Compound & Space group & Case & Theory & E_vac − E_CBM [eV] \\
\hline
zircon-type bismuth vanadate & - & (101)-oriented surface, top layer Bi, then 2 O, from the bulk band edges & DFT-r2SCAN & 3.25 \\
Li2Nb4O11 & C2/m & (010) surface, ending in Li2Nb4O11 over Li2Nb4O11, from the bulk band edges & DFT-HSE06 & 3.82 \\
triclinic Sr2Sc2(B2O5)(BO3)2 & P-1, #2 & (102)-oriented surface, top layer O, then O and 2 O, from the bulk band edges & DFT-r2SCAN & 1.11 \\
cubic TiFeRhAl & F-43m, #216 & (100)-oriented surface, top layer TiAl, then FeRh, from the bulk band edges & DFT-r2SCAN & 3.72 \\